* Hf2Zr2S5Te3 [#6], atomically thin sheet, layer count 2: rVV10 calculated electronic band gap 0.00 eV
* TiTaPt2Al4 [#25]: GGA-PBEsol density of electronic states g(E) within roughly 0.4 eV on either side of the Fermi level 0.677 states/eV per atom
* Ti2V4W3 [#164], (11-20)-oriented surface, film thickness 8.7 Å: GGA-PBEsol E_vac − E_F 4.75 eV
* lead sesquioxide [#14]: HISS calculated direct band gap 2.593 eV
* LaRh2GaGe [#107]: mBEEF density of electronic states g(E) within roughly 0.4 eV on either side of the Fermi level 0.462 states/eV per atom
* TeAsCl [#186], atomically thin sheet, layer count 5: PET-OMat-S+D3(BJ) (machine-learned potential) energy of cleavage 0.47 J/m²
* B2 ScIr, (110)-oriented surface, film thickness 9.0 Å: SCAN+rVV10 E_vac − E_F 4.44 eV
* Zr3NbPd2 [#123], (110)-oriented surface, film thickness 9.5 Å: HSE06 density of electronic states g(E) within roughly 0.2 eV on either side of the Fermi level 0.911 states/eV per atom
* Pb3Sn2HgTe6 [Pm], neutral Sn vacancy (site 1 of 2), 24-atom cell, from the pure elements: LDA E_f 1.02 eV
* MgAuO2 [#65]: r²SCAN density of electronic states g(E) within roughly 0.4 eV on either side of the Fermi level 0.240 states/eV per atom, Hill-averaged shear modulus G_H 59.34 GPa, Young's modulus E in the Hill approximation 157.5 GPa, polycrystalline Poisson's ratio ν (Hill average) 0.327, polycrystalline P-wave velocity 5.127 km/s, polycrystalline transverse sound velocity 2.599 km/s
* CuGa5Te8 [#5], neutral Te vacancy defect (Vac_Te) (site 3 of 4), 42-site supercell, all Δμ = 0 relative to the elemental phases: GGA-PBEsol E_f 1.71 eV
* Ca4Pt2Pd [#166]: vdW-DF-C09 mean atomic volume 22.8 Å³/atom
* SbAsO3 [#14]: HSE06+D3 mean layer spacing 6.643 Å
* PbMn2I6 [#12]: r2SCAN+rVV10 conduction-band effective mass 1.30 m_e
* Cu2HgGeS3Te [Cm], (010) surface, 7.9 Å film: HISS+SOC calculated direct band gap 2.465 eV
* FeCo2Ni [#156]: SOGGA density of electronic states g(E) within roughly 0.4 eV on either side of the Fermi level 1.078 states/eV per atom, spin polarisation of the electronic states near the Fermi level -51.53 %, highest spin magnetic moment among all atomic sites 2.470 μB